a Si vacancy near the interface of Si3N4 on Si(001), 5.4 Å into the Si from interface 1, at a site bonded to 4 Si by HSE06 hybrid DFT (remark: one site in one model; one charge is only metastable; this method missed its lab check) → vertical charge transition level above the Si VBM (charge +1 → 0) 0.24 eV, E_relax after vertical transition (+1 → 0) 0.37 eV, mass-weighted atomic displacement on charge capture or emission, ΔQ (+1/0) 5.0 amu^½ Å
silicon vacancy close to the Si(001)/Si2N2O interface, Δz = 2.3 Å into Si from interface 1, site with coordination 4 (all Si) by HSE06 hybrid DFT (remark: one site in one model; one charge is only metastable; a nearby site is lower; a lower state of another sort isn't counted; includes a wider rearrangement of the stack; this method missed its lab check; includes rebonding) → vertical charge transition level above the Si VBM (charge -1 → 0) 0.62 eV, E_relax after vertical transition (-1 → 0) 1.02 eV, mass-weighted atomic displacement on charge capture or emission, ΔQ (0/-1) 17.5 amu^½ Å